{"compound": "alpha-GeSe", "system": "at a pressure of 2 GPa", "observed": "GeSe (Pnma) at ambient pressure: density 5.6 g/cm³", "method": "r2SCAN+rVV10", "density [g/cm³]": 5.643, "mean distance to the nearest neighbour [Å]": 2.550, "shortest distance from Ge to another atom [Å]": 2.550}
{"compound": "Ta3VO8", "space_group": "I-42m", "method": "DFT (r2SCAN)", "density [g/cm³]": 9.580, "mean distance to the nearest neighbour [Å]": 1.977, "lattice constant a [Å]": 4.943, "lattice constant c [Å]": 10.24, "mean distance from the V site to its 8 nearest neighbours [Å]": 2.195}
{"compound": "Hf3WO8", "space_group": "P-4m2", "method": "DFT (r2SCAN)", "density [g/cm³]": 10.98, "mean distance to the nearest neighbour [Å]": 2.057, "lattice constant a [Å]": 3.556, "lattice constant c [Å]": 10.13, "mean distance from the W site to its 4 nearest neighbours [Å]": 2.036}
{"compound": "α-TiCl3", "observed": "density 2.66 g/cm³ (α, 293 K, pycnometry), a = 6.122, c = 17.5 Å (α, hexagonal axes of rhombohedral cell)", "method": "r2SCAN+rVV10", "density [g/cm³]": 2.855, "mean distance to the nearest neighbour [Å]": 2.412, "lattice constant a [Å]": 5.971, "lattice constant c [Å]": 17.43, "mean distance from the Ti site to its 6 nearest neighbours [Å]": 2.413}
{"compound": "CdZnSSe", "space_group": "P63mc", "method": "hybrid DFT (HSE06)", "density [g/cm³]": 4.935, "mean distance to the nearest neighbour [Å]": 2.428, "lattice constant a [Å]": 4.091, "lattice constant c [Å]": 13.41, "mean distance from the Cd site to its 4 nearest neighbours [Å]": 2.560}
{"compound": "Cd3Zn8", "space_group": "C2/m", "method": "DFT-PBEsol", "density [g/cm³]": 7.891, "mean distance to the nearest neighbour [Å]": 2.635, "lattice constant a [Å]": 10.21, "lattice constant b [Å]": 3.763, "lattice constant c [Å]": 10.40, "β of the conventional cell [°]": 115.0}
{"compound": "In4Al3N2As5", "space_group": "R3m", "method": "DFT (r2SCAN)", "density [g/cm³]": 5.069, "mean distance to the nearest neighbour [Å]": 2.347, "lattice constant a [Å]": 3.951, "lattice constant c [Å]": 68.53, "mean distance from the Al site to its first shell of neighbours [Å]": 2.333}
{"compound": "ordered ZrI2.5Br0.5", "space_group": "Amm2", "method": "r2SCAN+D3(BJ)", "density [g/cm³]": 4.932, "mean distance to the nearest neighbour [Å]": 2.832, "lattice constant a [Å]": 6.532, "lattice constant b [Å]": 12.79, "lattice constant c [Å]": 7.230, "mean distance from the Br site to its 2 nearest neighbours [Å]": 2.694}
{"compound": "Sc3TeS2", "space_group": "P-3m1", "method": "r2SCAN+D3(BJ)", "density [g/cm³]": 4.049, "mean distance to the nearest neighbour [Å]": 2.671, "lattice constant a [Å]": 3.762, "lattice constant c [Å]": 21.86, "mean distance from the Sc site to its first shell of neighbours [Å]": 2.733}
{"compound": "GeC", "space_group": "P6_3/mmc", "method": "r2SCAN+rVV10", "density [g/cm³]": 4.363, "mean distance to the nearest neighbour [Å]": 1.856, "lattice constant a [Å]": 3.215, "lattice constant c [Å]": 7.198, "mean distance from the Ge site to its 3 nearest neighbours [Å]": 1.856}
{"compound": "Pb2Si5C5Sn2", "space_group": "R3m", "method": "DFT (r2SCAN)", "density [g/cm³]": 5.911, "mean distance to the nearest neighbour [Å]": 2.049, "lattice constant a [Å]": 3.253, "lattice constant c [Å]": 78.40, "mean distance from the Pb site to its 4 nearest neighbours [Å]": 3.141}
{"compound": "Ba2UAu2S5", "space_group": "C2/m", "method": "DFT-PBEsol", "density [g/cm³]": 7.366, "mean distance to the nearest neighbour [Å]": 2.615, "lattice constant a [Å]": 13.57, "lattice constant b [Å]": 4.120, "lattice constant c [Å]": 9.639, "β of the conventional cell [°]": 116.8}